{"formula": "(100) surface of TiN, initially bare, with 8.4 oxygen atoms added per square nanometer", "case": "recoil ejection of TiO4 from the surface, one trajectory at a recoil energy of 29.64 eV, collective outward-normal kick to TiO4 including bridging ligands, 1 Ti-N and 4 O-Ti surface bonds, Ti 0.25 Å below the highest atom, 0.71 nm² cell, 0 K", "xc": "r²SCAN molecular dynamics", "restoring force on TiO4 at 7.59 fs [eV/Å]": 15.82, "restoring force on TiO4 at 16.56 fs [eV/Å]": 12.25, "restoring force on TiO4 at 26.88 fs [eV/Å]": 10.23, "restoring force on TiO4 at 39.61 fs [eV/Å]": 8.17, "restoring force on TiO4 at 58.99 fs [eV/Å]": 2.89, "restoring force on TiO4 at 81.07 fs [eV/Å]": 3.66}